| Compound | Space group | Case | Method | Result |
|---|---|---|---|---|
| GaNb3O9 | Pmc21 | interstitial C | the study of a defect (r2SCAN, against HSE06's band edges) | formation energy of the defect with the Fermi level at mid-gap, under growth conditions that favour it -2.15 eV; formation energy of the interstitial with the Fermi level at midgap, referenced to the pure element -2.15 eV |
| α-arsenic triselenide | - | arsenic-site beryllium (Be_{As}) | the study of a defect (r2SCAN+rVV10, against HSE06's band edges, with one trapped carrier's self-interaction removed) | formation energy of the defect with the Fermi level at mid-gap, under growth conditions that favour it 1.05 eV |
| HgCdSe2 | #115 | gallium interstitial (Ga_{i}) | the study of a defect (r2SCAN+rVV10, against HSE06's band edges) | formation energy of the defect with the Fermi level at mid-gap, under growth conditions that favour it 0.34 eV; formation energy of the interstitial with the Fermi level at midgap, referenced to the pure element -0.74 eV |
| Cd7ZnTe8 | F-43m | interstitial Li | the study of a defect (r2SCAN+rVV10, against HSE06's band edges) | formation energy of the defect with the Fermi level at mid-gap, under growth conditions that favour it 0.10 eV; formation energy of the interstitial with the Fermi level at midgap, referenced to the pure element -1.15 eV |
| GaAl7O12 | #148 | gallium-site lithium (Li_{Ga}) | the study of a defect (r2SCAN, against HSE06's band edges, with one trapped carrier's self-interaction removed) | formation energy of the defect with the Fermi level at mid-gap, under growth conditions that favour it 0.22 eV |
| AgCuHgSnSe4 | I-4 | interstitial C | the study of a defect (r2SCAN, against HSE06's band edges) | formation energy of the defect with the Fermi level at mid-gap, under growth conditions that favour it 3.71 eV; formation energy of the interstitial with the Fermi level at midgap, referenced to the pure element 3.71 eV |
| ScAl3N4 | #8 | carbon interstitial (C_{i}) | the study of a defect (r2SCAN, against HSE06's band edges) | formation energy of the defect with the Fermi level at mid-gap, under growth conditions that favour it 4.54 eV; formation energy of the interstitial with the Fermi level at midgap, referenced to the pure element 4.54 eV |
| Ba2ZnO3 | #15 | oxygen interstitial (O_{i}) | the study of a defect (r2SCAN, against HSE06's band edges) | formation energy of the defect with the Fermi level at mid-gap, under growth conditions that favour it 1.22 eV; formation energy of the interstitial with the Fermi level at midgap, referenced to the pure element 0.12 eV |
| Bi12SnO20 | #197 | bismuth-site thallium (Tl_{Bi}) | the study of a defect (r2SCAN, against HSE06's band edges) | formation energy of the defect with the Fermi level at mid-gap, under growth conditions that favour it 1.12 eV |
| MgZnS2 | #115 | nickel interstitial (Ni_{i}) | the study of a defect (r2SCAN, against HSE06's band edges) | formation energy of the defect with the Fermi level at mid-gap, under growth conditions that favour it 1.63 eV; formation energy of the interstitial with the Fermi level at midgap, referenced to the pure element 1.63 eV |
| ZnGaAsS | #160 | arsenic-site carbon (C_{As}) | the study of a defect (r2SCAN, against HSE06's band edges) | formation energy of the defect with the Fermi level at mid-gap, under growth conditions that favour it 1.20 eV |
| PdGe64 | #166 | bromine interstitial (Br_{i}) | the study of a defect (r2SCAN, against HSE06's band edges) | formation energy of the defect with the Fermi level at mid-gap, under growth conditions that favour it 3.56 eV; formation energy of the interstitial with the Fermi level at midgap, referenced to the pure element 2.48 eV |
| wurtzite InP | P63mc | interstitial S | the study of a defect (r2SCAN+rVV10, against HSE06's band edges) | formation energy of the defect with the Fermi level at mid-gap, under growth conditions that favour it 2.15 eV; formation energy of the interstitial with the Fermi level at midgap, referenced to the pure element 1.33 eV |
| K2NiF4-type dicalcium silicate | #139 | beryllium interstitial (Be_{i}) | the study of a defect (r2SCAN, against HSE06's band edges) | formation energy of the defect with the Fermi level at mid-gap, under growth conditions that favour it 3.09 eV; formation energy of the interstitial with the Fermi level at midgap, referenced to the pure element 2.23 eV |
| Mg2Cd2TeSe3 | #5 | magnesium-site lithium (Li_{Mg}) | the study of a defect (r2SCAN+rVV10, against HSE06's band edges, with one trapped carrier's self-interaction removed) | formation energy of the defect with the Fermi level at mid-gap, under growth conditions that favour it 0.34 eV |
| Ag2GeTe2S | #36 | cobalt interstitial (Co_{i}) | the study of a defect (r2SCAN+rVV10, against HSE06's band edges) | formation energy of the defect with the Fermi level at mid-gap, under growth conditions that favour it 1.65 eV; formation energy of the interstitial with the Fermi level at midgap, referenced to the pure element 0.87 eV |
| α-tetraarsenic tetrasulfide | - | arsenic-site molybdenum (Mo_{As}) | the study of a defect (r2SCAN+rVV10, against HSE06's band edges) | formation energy of the defect with the Fermi level at mid-gap, under growth conditions that favour it 3.75 eV |
| AgHg2BS4 | #31 | boron-site nickel (Ni_{B}) | the study of a defect (r2SCAN, against HSE06's band edges) | formation energy of the defect with the Fermi level at mid-gap, under growth conditions that favour it 0.93 eV; defect formation energy at mid-gap on the lowest-energy site under the most favorable growth conditions 0.93 eV |
| K2NiF4-type calcium orthogermanate | - | germanium-site nickel (Ni_{Ge}) | the study of a defect (r2SCAN, against HSE06's band edges) | formation energy of the defect with the Fermi level at mid-gap, under growth conditions that favour it -0.51 eV |
| enstatite (magnesium metasilicate) | - | silicon-site chromium (Cr_{Si}) | the study of a defect (r2SCAN, against HSE06's band edges) | formation energy of the defect with the Fermi level at mid-gap, under growth conditions that favour it 0.78 eV |
| LTA-type zeolite silica | - | oxygen-site fluorine (F_{O}) | the study of a defect (r2SCAN, against HSE06's band edges) | formation energy of the defect with the Fermi level at mid-gap, under growth conditions that favour it 1.31 eV |
| Hg2ZnTe3 | #9 | hydrogen interstitial (H_{i}) | the study of a defect (r2SCAN+rVV10, against HSE06's band edges) | formation energy of the defect with the Fermi level at mid-gap, under growth conditions that favour it 1.43 eV |
| InSiTe3 | #162 | sulfur interstitial (S_{i}) | the study of a defect (r2SCAN+rVV10, against HSE06's band edges) | formation energy of the defect with the Fermi level at mid-gap, under growth conditions that favour it 1.63 eV; formation energy of the interstitial with the Fermi level at midgap, referenced to the pure element 0.71 eV |
| beta-cadmium diphosphide | - | phosphorus-site antimony (Sb_{P}) | the study of a defect (r2SCAN, against HSE06's band edges) | formation energy of the defect with the Fermi level at mid-gap, under growth conditions that favour it 0.46 eV |
| MgSiAsP | #24 | selenium interstitial (Se_{i}) | the study of a defect (r2SCAN, against HSE06's band edges) | formation energy of the defect with the Fermi level at mid-gap, under growth conditions that favour it 3.23 eV; formation energy of the interstitial with the Fermi level at midgap, referenced to the pure element 1.63 eV |
| orthorhombic yttrium molybdate | #60 | molybdenum-site arsenic (As_{Mo}) | the study of a defect (r2SCAN, against HSE06's band edges, with one trapped carrier's self-interaction removed) | formation energy of the defect with the Fermi level at mid-gap, under growth conditions that favour it 1.82 eV |
| ZrW2O8 | P213 | interstitial Zn | the study of a defect (r2SCAN, against HSE06's band edges) | formation energy of the defect with the Fermi level at mid-gap, under growth conditions that favour it 0.26 eV; formation energy of the interstitial with the Fermi level at midgap, referenced to the pure element -1.05 eV |
| SrCa2O3 | #164 | copper interstitial (Cu_{i}) | the study of a defect (r2SCAN, against HSE06's band edges) | formation energy of the defect with the Fermi level at mid-gap, under growth conditions that favour it 3.65 eV; copper interstitial defect formation energy relative to the pure element, with the Fermi level at midgap 3.65 eV |
| CuZn2AlSe4 | #121 | silicon interstitial (Si_{i}) | the study of a defect (r2SCAN, against HSE06's band edges) | formation energy of the defect with the Fermi level at mid-gap, under growth conditions that favour it 4.21 eV; formation energy of the interstitial with the Fermi level at midgap, referenced to the pure element 4.03 eV |
| β-ZnP2 | P21/c | Mo on P's site | the study of a defect (r2SCAN, against HSE06's band edges) | formation energy of the defect with the Fermi level at mid-gap, under growth conditions that favour it 4.15 eV |
| AgZn2InTe4 | I-42m | Sn on Zn's site | the study of a defect (r2SCAN, against HSE06's band edges) | formation energy of the defect with the Fermi level at mid-gap, under growth conditions that favour it 0.98 eV |
| Zn2Si2SbAs3 | #5 | zinc-site gold (Au_{Zn}) | the study of a defect (r2SCAN, against HSE06's band edges) | formation energy of the defect with the Fermi level at mid-gap, under growth conditions that favour it 0.88 eV; defect formation energy at mid-gap on the lowest-energy site under the most favorable growth conditions 0.88 eV |